Computed values

At the SCAN+rVV10 level, Ta substituting for Mo in A15 Mo3Ge in Pm-3n (1 in 24) (remark: doubtful: it includes the strain energy of another functional's geometry) shows an energy of substitution of -0.4 eV.

According to PBEsol, the (010) WMo4Ge10 surface in Fmmm, orthorhombic (8.2 Å thin film) has a near-Fermi-level density of states (DOS, window half-width ≈ 0.2 eV) of 0.696 states/eV per atom.

At the PET-OMat-S (machine-learned potential) level, Nb3Ge2 in P4/mbm shows a ΔHf of -0.4 eV/atom.

At the HISS level, the (100) Ir2Ni8Zn surface in C2/m, monoclinic (12.2 Å thin film) shows a net magnetization of 0.8 μB per atom.

At the r2SCAN level, YGa3Al2 in P-3m1, trigonal shows a near-Fermi-level density of states (DOS, window half-width ≈ 0.4 eV) of 0.219 states/eV per atom.

At the MS0 level, Ta15MoSi8 in Imm2, orthorhombic shows a near-Fermi-level density of states (DOS, window half-width ≈ 0.4 eV) of 0.592 states/eV per atom.

At the optB88-vdW level, Bi replacing Nb in 1T-NbTe2 (Bi doping level: 11.1%) (remark: doubtful: the cells may differ in a second way, such as a distortion that only some of them made, so their differences needn't come from the stated change) shows a near-Fermi-level density of states (DOS, window half-width ≈ 0.4 eV) of 0.568 states/eV per atom.

According to r2SCAN, a (010) surface slab of Hf5TaC6 (film thickness ~15 Å, {110}-oriented with respect to the parent cubic axes, Ge in place of the outermost C) has a near-Fermi-level density of states (DOS, window half-width ≈ 0.2 eV) of 0.290 states/eV per atom.

At the HSE06 level, WMn2 in P63/mmc shows an elastic constant C33 of 588.1 GPa, an elastic constant C44 of 62.92 GPa and a Poisson's ratio (Hill) of 0.382.

According to PBEsol, Co3Cu in P4/mmm, tetragonal has a near-Fermi-level density of states (DOS, window half-width ≈ 0.4 eV) of 1.099 states/eV per atom, a spin polarisation in the vicinity of the Fermi level of -64.65 % and a highest spin magnetic moment among all atomic sites of 1.639 Bohr magnetons.

At the HSE06 level, BaMgAuAg in R3m, rhombohedral shows a near-Fermi-level density of states (DOS, window half-width ≈ 0.4 eV) of 0.427 states/eV per atom.

At the PET-MAD-S 1.6 (machine-learned potential) level, the (0001) surface of Pt3Cu2 in R-3m (10.8 Å film) shows a surface energy γ of 1.4 J/m2.